{"formula": "CSi3", "sg": "R3m", "xc": "hybrid DFT (HSE06)", "electronic density of states near the Fermi level (within about 0.2 eV) [states/eV per atom]": 0.107}
{"formula": "Hf2TaC2N", "sg": "I4mm", "xc": "DFT (PBEsol)", "electronic density of states near the Fermi level (within about 0.2 eV) [states/eV per atom]": 0.263, "polycrystalline shear modulus in the Voigt-Reuss-Hill approximation [GPa]": 203.7, "Hill Young's modulus EH [GPa]": 494.8, "C11 [GPa]": 556.7, "C12 [GPa]": 216.6, "C13 [GPa]": 110.8}
{"formula": "AgYSn2", "sg": "P4/mmm", "case": "at the lattice parameters of MgYSn2", "xc": "DFT (PBEsol)", "electronic density of states near the Fermi level (within about 0.2 eV) [states/eV per atom]": 0.460}
{"formula": "InPd", "sg": "P63/mmc", "xc": "rev-vdW-DF2", "electronic density of states near the Fermi level (within about 0.2 eV) [states/eV per atom]": 0.355, "average Fermi velocity [10⁵ m/s]": 9.164}
{"formula": "WRh4", "sg": "I4/mmm", "xc": "DFT (r2SCAN)", "electronic density of states near the Fermi level (within about 0.2 eV) [states/eV per atom]": 1.041}
{"formula": "ZrSi", "sg": "Pm-3m", "xc": "DFT (LDA)", "electronic density of states near the Fermi level (within about 0.2 eV) [states/eV per atom]": 1.366, "average Fermi velocity [10⁵ m/s]": 3.251, "energy relative to the Cmcm phase [meV atom⁻¹]": 601.9}
{"formula": "Hf6CNO", "sg": "P312", "case": "under uniaxial strain of -1.5% in the [1-100] direction", "xc": "hybrid DFT (HSE06)", "electronic density of states near the Fermi level (within about 0.2 eV) [states/eV per atom]": 0.472, "strain energy [meV atom⁻¹]": 3.154, "uniaxial stress (tension positive) [GPa]": -4.293}
{"formula": "TiMo2Si2C5", "sg": "P3m1", "xc": "vdW-DF-cx", "electronic density of states near the Fermi level (within about 0.2 eV) [states/eV per atom]": 0.368}
{"formula": "V4Cr", "sg": "R-3m", "case": "under +2.25% shear between [11-20] and [0001]", "xc": "DFT (LDA)", "electronic density of states near the Fermi level (within about 0.2 eV) [states/eV per atom]": 1.394, "strain energy [meV atom⁻¹]": 1.612, "τ [GPa]": 1.793}
{"formula": "Hf2CdC", "sg": "R3m", "xc": "r2SCAN-L", "electronic density of states near the Fermi level (within about 0.2 eV) [states/eV per atom]": 0.539, "average Fermi velocity [10⁵ m/s]": 3.825}
{"formula": "InBSb2", "sg": "P-4m2", "case": "under uniaxial strain of -2% in the [100] direction", "xc": "AM05", "electronic density of states near the Fermi level (within about 0.2 eV) [states/eV per atom]": 0.137}
{"formula": "NiAs-type niobium monosulfide", "xc": "r2SCAN+SOC", "electronic density of states near the Fermi level (within about 0.2 eV) [states/eV per atom]": 0.660, "average Fermi velocity [10⁵ m/s]": 5.419}
{"formula": "Sc6O", "sg": "P-31m", "xc": "optB88-vdW", "electronic density of states near the Fermi level (within about 0.2 eV) [states/eV per atom]": 1.507}
{"formula": "A15 tungsten", "case": "(110)-plane biaxial strain: -2.4%", "xc": "hybrid DFT (HSE06)", "electronic density of states near the Fermi level (within about 0.2 eV) [states/eV per atom]": 0.259, "strain energy [meV atom⁻¹]": 32.60, "mean biaxial stress (tension positive) [GPa]": -14.01}
{"formula": "NbV2C", "sg": "Cmcm", "xc": "DFT (LDA)", "electronic density of states near the Fermi level (within about 0.2 eV) [states/eV per atom]": 0.527}
{"formula": "D022 VPt3", "case": "under uniaxial strain of -0.75% in the [110] direction", "measured": "unstrained VPt3 (phase not stated): ordered moment 1 μB (for V, 1.7 K, atomically ordered)", "xc": "DFT (PBEsol)", "electronic density of states near the Fermi level (within about 0.2 eV) [states/eV per atom]": 0.926, "average Fermi velocity [10⁵ m/s]": 3.123, "degree of spin polarisation around EF [%]": 25.95, "maximum local spin moment [Bohr magnetons]": 0.520, "strain energy [meV atom⁻¹]": 0.877, "uniaxial stress (tension positive) [GPa]": -2.832}